DFT results

Mn2NiIn3 in P4/mmm (biaxial ε∥ = +3%, (110) plane) was studied in MS-B86bl, where its density of states within about 0.2 eV of the Fermi level equals 0.576 states/eV per atom, its spin polarisation near the Fermi level equals -37.72 % and its largest spin moment on one atom equals 3.485 μB.
Ta3Nb3W4Mo4 in Cmmm was studied in DFT (r2SCAN), where its density of states within about 0.4 eV of the Fermi level equals 0.610 states/eV per atom.
Na2IrF6 in P-31m (biaxial ε∥ = +1%, (0001) plane) was studied in DFT (PBEsol), where its volume equals 13.5 Å³/atom.
Within r2SCAN+D3(BJ), RbPbCl3 in R-3 (remark: doubtful: it includes the strain energy of another functional's geometry) is found to have a formation energy of -1.75 eV/atom.
Ti5Ir3Ga2 in P3m1 was studied in hybrid DFT (HSE06) (remark: doubtful: it includes the strain energy of another functional's geometry), where its formation energy equals -0.40 eV/atom.
AgKIn2O2 in Cm was studied in DFT (r2SCAN), where its formation energy equals -1.02 eV/atom.
mu-phase Ta7Ni6 was studied in DFT (PBEsol), where its lowest optical phonon at the zone centre (negative if imaginary) equals 71.99 cm⁻¹.
Ti3Pt2NiSi3 in P3m1 was studied in SCAN, where its calculated band gap equals 1.08 eV.